{"compound": "Cu2MoO5", "space_group": "C2/m", "method": "hybrid DFT (HSE06)", "remark": "with a line 85% as strong at 789 cm⁻¹", "frequency of the strongest infrared line in HSE06 [cm⁻¹]": 917}
{"compound": "Na4GaAl2Si3O12I", "space_group": "Cc", "system": "(11-1) surface", "method": "DFT (r2SCAN)", "remark": "perhaps lowered by a distortion", "surface energy [J/m²]": 1.0}
{"compound": "Sc4TiN5", "space_group": "C2/m", "method": "DFT (r2SCAN)", "volume [Å³ per atom]": 11}
{"compound": "Sc3ZnC", "space_group": "Pm-3m", "method": "DFT (r2SCAN)", "largest atomic moment [μB]": 0.15, "magnetisation [T]": 0.11, "size of the spin polarisation at Fermi level [%]": 52, "lead of parallel spins over the best other order [meV per magnetic atom]": 12}
{"compound": "Y2SiS(001) surface", "space_group": "I41/amd", "method": "DFT (r2SCAN)", "work function [eV]": 3.8}
{"compound": "YCu2Si2", "space_group": "I4/mmm", "method": "r2SCAN, with independent particles", "film's extinction coefficient k at 365 nm": 2.44, "film's refractive index n at 365 nm": 2.52}
{"compound": "NiSeO4", "space_group": "Cmcm", "system": "temperature: 300", "method": "hybrid DFT (HSE06)", "share of the heat-carrying phonons' scattering that is by four-phonon collisions at 300 K by the Boltzmann equation in HSE06 [%]": 5.2, "free path beyond which half of the heat is carried at 300 K by the Boltzmann equation in HSE06 [nm]": 27.7}
{"compound": "NaAuGe", "space_group": "Imm2", "method": "DFT (r2SCAN)", "resistivity at 300 K [μΩ cm]": 19}
{"compound": "Pd3Ge", "space_group": "I4/mcm", "method": "r2SCAN+rVV10, from the optical spectrum", "plasma energy of the free electrons [eV]": 2.33}
{"compound": "TiTe4", "space_group": "P4/mcc", "system": "(210) surface", "method": "r2SCAN+rVV10", "surface energy [J/m²]": 0.4}
{"compound": "LiNi3O4", "space_group": "C2/m", "method": "hybrid DFT (HSE06)", "free path beyond which half of the heat is carried at 300 K by the Boltzmann equation in HSE06 [nm]": 48.2, "share of the heat-carrying phonons' scattering that is by four-phonon collisions at 300 K by the Boltzmann equation in HSE06 [%]": 11.9}
{"compound": "osbornite (TiN)", "experiment": "resistivity = 25 μΩ cm (face-centred cubic, 298 K)", "method": "DFT (PBEsol)", "resistivity at 300 K [μΩ cm]": 14}